First-principles data

Crystal	Space group	System	Functional	Remark	Result
Sr3CaFe4O12	Amm2	Ba substituting for Sr (site 3 of 3), 1 in 6	HSE12	-	density of states within about 0.4 eV of the Fermi level 0.067 states/eV per atom; spin polarisation near the Fermi level 99.86 %; net spin moment of the cell 32 μB; largest spin moment on one atom 3.732 μB
ScZr4TiSi4	P4/m	Ge(Si) center, 1 out of 16	LDA	-	density of states within about 0.4 eV of the Fermi level 0.839 states/eV per atom
MnNi3	I4/mmm	neutral Mn(Ni) center (site 2 of 2), supercell of 32 atoms	MS1	not the ground state; doubtful: the run may have ended in a false, metastable or unconverged electronic or spin state	density of states within about 0.4 eV of the Fermi level 0.741 states/eV per atom; spin polarisation near the Fermi level -28.27 %; net spin moment of the cell 47.44 μB
Ca2Pd3AuSi4	P-4m2	-	BEEF-vdW	-	density of states within about 0.4 eV of the Fermi level 0.467 states/eV per atom